Calculated properties

non-crystalline InGaZnO4, O atom (bonded to 2 Ga and 1 Zn; 2.43 Å from the defect) at interstitial H (charge -1; as a hydroxyl; nearest metals Zn at 2.5 Å, Zn at 2.5 Å, Ga at 2.7 Å, In at 2.9 Å and Ga at 3.0 Å) by HSE06 on r2SCAN geometries (remark: such values missed their lab check; a learned potential made the glass; it may ionize in a larger cell; metals trap two of the electrons, and in HSE06 such forms are almost never as stable as charge +1) → ¹⁷O quadrupole coupling C_Q (eQV_zz/h) -5.67 MHz